First-principles data

* luzonite-type InGa3P4 (P-43m): GGA-PBEsol (remark: without LO-TO splitting) ω_max(Γ) 357 1/cm